When substitutional Si on the Ba site in rhombohedral TiBaO$_3$ (at the chemical-potential limit giving the lowest formation energy, Δμ(Si) = -0.4 eV, Δμ(Ba) = -2.17 eV (elemental references)) is calculated with r2SCAN with HSE06 band edges (remark: not checked against measurements), the formation energy with Fermi level at valence band top (charge +2) is -3.04 eV, the formation energy with Fermi level at valence band top (charge +1) is 0.14 eV, the formation energy with Fermi level at valence band top (charge 0) is 3.23 eV and the formation energy with Fermi level in mid gap is 0.92 eV.

We ran r2SCAN with HSE06 band edges on an Au interstitial in rutile GeO$_2$ in P4$_2$/mnm (best-case growth conditions for incorporation, μ_Au = 0 eV with the elemental standard state as zero) (remark: a lower state may be missing; an unsure finite-size correction; not checked against measurements) and found that its formation energy with Fermi level at valence band top (charge +5) is 2.19 eV, its formation energy with Fermi level at valence band top (charge +4) is 2.33 eV and its formation energy with Fermi level at valence band top (charge +3) is 3.06 eV.

We ran r2SCAN with HSE06 band edges on substitutional Te on the As site in Al$_3$InAs$_4$ in P-43m (chemically ordered alloy, growth conditions giving the lowest formation energy, Δμ(Te) = -0.38 eV, Δμ(As) = -0.2 eV with respect to elemental Te and As) (remark: not checked against measurements) and found that its formation energy with Fermi level at valence band top (charge +1) is -0.45 eV, its formation energy with Fermi level at valence band top (charge -1) is 3.84 eV and its formation energy with Fermi level in mid gap is 0.63 eV.

When substitutional Ru on the Zr site in TiZrPb$_2$O$_6$ in R3m (at the chemical-potential limit giving the lowest formation energy, Δμ(Ru) = 0 eV, Δμ(Zr) = -7.58 eV (elemental references)) is calculated with r2SCAN with HSE06 band edges (remark: not converged with the cell's size; not checked against measurements), the formation energy with Fermi level at valence band top (charge -3) is 9.06 eV.

When substitutional Nb on the Pb site in tetragonal TiPbO$_3$ (at the chemical-potential limit giving the lowest formation energy, Δμ(Nb) = -3.69 eV, Δμ(Pb) = 0 eV (elemental references)) is calculated with r2SCAN with HSE06 band edges (remark: not checked against measurements), the formation energy with Fermi level at valence band top (charge +3) is -3.28 eV, the formation energy with Fermi level at valence band top (charge +2) is -1.50 eV and the formation energy with Fermi level in mid gap is 1.30 eV.

When a Co interstitial in AlInP$_2$ in P-4m2 (best-case growth conditions for incorporation, μ_Co = -0.33 eV with the elemental standard state as zero) is calculated with r2SCAN with HSE06 band edges (remark: a lower state may be missing; not checked against measurements), the formation energy with Fermi level at valence band top (charge +2) is 0.54 eV, the formation energy with Fermi level at valence band top (charge +1) is 0.88 eV, the formation energy with Fermi level at valence band top (charge 0) is 2.41 eV, the formation energy with Fermi level at valence band top (charge -1) is 4.29 eV and the formation energy with Fermi level in mid gap is 2.01 eV.

We ran DFT-HSE06 on interstitial Mo in rhombohedral LaAlO3 in R-3c (with the pure elements as reservoirs) (remark: a lower state may be missing; the guest may have taken a host atom's site; an unsure finite-size correction; a hybrid suits this metal reservoir poorly; not checked against measurements) and found that its formation energy with Fermi level at valence band top (charge +6) is -5.66 eV.

When a Pd interstitial in AlGa$_3$P$_4$ in P-43m (ordered alloy, under the most favorable growth conditions for the defect, Δμ_Pd = -0.74 eV relative to the elemental phase) is calculated with r2SCAN with HSE06 band edges (remark: a lower state may be missing; the defect may not keep this charge in a larger cell; not checked against measurements), the formation energy with Fermi level at valence band top (charge +2) is 2.10 eV.

We ran r2SCAN+rVV10 with HSE06 band edges on substitutional K on the In site in InSb (at the chemical-potential limit giving the lowest formation energy, Δμ(K) = -1.29 eV, Δμ(In) = -0.41 eV (elemental references)) (remark: an unsure finite-size correction; not converged with the cell's size; not checked against measurements) and found that its formation energy with Fermi level at valence band top (charge 0) is 2.53 eV, its formation energy with Fermi level at valence band top (charge -1) is 3.33 eV, its formation energy with Fermi level at valence band top (charge -2) is 4.01 eV and its formation energy with Fermi level in mid gap is 2.53 eV.

When substitutional B on the O site in inverse spinel SnZn$_2$O$_4$ in P4$_1$22 (8d Wyckoff position, first shell of 2 Zn and 2 Sn at a mean distance of 2.11 Å, in the growth environment that most favours this defect, boron and oxygen chemical potentials of -2.44 and -2.81 eV referenced to the elements) is calculated with r2SCAN with HSE06 band edges (remark: an unsure finite-size correction; not checked against measurements), the formation energy with Fermi level at valence band top (charge +4) is -4.90 eV.

When substitutional B on the Al site in Al$_2$SbAs in P-4m2 (chemically ordered alloy, growth conditions giving the lowest formation energy, Δμ(B) = -0.12 eV, Δμ(Al) = -0.48 eV with respect to elemental B and Al) is calculated with r2SCAN+rVV10 with HSE06 band edges (remark: not checked against measurements), the formation energy with Fermi level at valence band top (charge 0) is 1.78 eV and the formation energy with Fermi level in mid gap is 1.78 eV.

We ran r2SCAN with HSE06 band edges on substitutional Ag on the Sc site in bixbyite Sc$_2$O$_3$ (site 8a, first shell 6 × O at 2.12 Å on average, in the dopant's best-case growth limit, with Ag at 0 eV and Sc at -8.01 eV versus their elemental reference phases) (remark: not checked against measurements) and found that its formation energy with Fermi level at valence band top (charge +2) is 0.04 eV, its formation energy with Fermi level at valence band top (charge +1) is 0.94 eV, its formation energy with Fermi level at valence band top (charge 0) is 2.26 eV, its formation energy with Fermi level at valence band top (charge -1) is 4.37 eV, its formation energy with Fermi level at valence band top (charge -2) is 7.17 eV and its formation energy with Fermi level in mid gap is 1.48 eV.

When a N interstitial in hafnon (HfSiO$_4$) (best-case growth conditions for incorporation, μ_N = -1.03 eV with the elemental standard state as zero) is calculated with r2SCAN with HSE06 band edges (remark: a lower state may be missing; not checked against measurements), the formation energy with Fermi level at valence band top (charge +3) is 0.43 eV, the formation energy with Fermi level at valence band top (charge +2) is 3.17 eV, the formation energy with Fermi level at valence band top (charge 0) is 6.62 eV, the formation energy with Fermi level at valence band top (charge -1) is 9.67 eV, the formation energy with Fermi level at valence band top (charge -2) is 15.15 eV and the formation energy with Fermi level at valence band top (charge -3) is 19.19 eV.

When a Ti interstitial in Zn$_3$MgSe$_4$ in P-43m (ordered alloy, under the most favorable growth conditions for the defect, Δμ_Ti = -0.95 eV relative to the elemental phase) is calculated with r2SCAN with HSE06 band edges (remark: a lower state may be missing; not checked against measurements), the formation energy with Fermi level at valence band top (charge +2) is -0.78 eV, the formation energy with Fermi level at valence band top (charge +1) is 0.79 eV and the formation energy with Fermi level in mid gap is 1.86 eV.

When substitutional Sr on the Bi site in paraguanajuatite (Bi$_2$Se$_3$) (at the chemical-potential limit giving the lowest formation energy, Δμ(Sr) = -4.82 eV, Δμ(Bi) = -1.09 eV (elemental references)) is calculated with r2SCAN+rVV10 with HSE06 band edges (remark: not checked against measurements), the formation energy with Fermi level at valence band top (charge -1) is 0.92 eV and the formation energy with Fermi level in mid gap is 0.52 eV.

When Au on Al's site in YAG (Y3Al5O12) in Ia-3d (on the 24d site with 4 O neighbours at a mean 1.77 Å, in the growth that favours it most, with chemical potentials relative to the elements of 0 eV for Au and -6.85 eV for Al) is calculated with r2SCAN with HSE06 band edges (remark: not checked against measurements), the formation energy with Fermi level at valence band top (charge +2) is 1.26 eV, the formation energy with Fermi level at valence band top (charge +1) is 1.95 eV, the formation energy with Fermi level at valence band top (charge 0) is 3.59 eV, the formation energy with Fermi level at valence band top (charge -1) is 6.56 eV, the formation energy with Fermi level at valence band top (charge -2) is 10.18 eV and the formation energy with Fermi level in mid gap is 3.43 eV.